1. ZrMnO₃ in No. 161: r2SCAN formation energy -3.0 eV/atom
2. Zn₂Cu₃Ca in No. 65: r2SCAN formation energy -0.2 eV/atom
3. VSbO5 in Cc: r2SCAN formation energy -1.8 eV/atom
4. Be₂Y₂SiO₇ in No. 113: r2SCAN formation energy -3.4 eV/atom
5. NiNb₄Ge in No. 124: r2SCAN+rVV10 formation energy -0.3 eV/atom
6. IrLaAs in No. 109: r2SCAN formation energy -1.2 eV/atom
7. AlBa₂ in No. 12: r2SCAN formation energy -0.1 eV/atom
8. Pd₅B₃ in No. 140: r2SCAN formation energy 0.0 eV/atom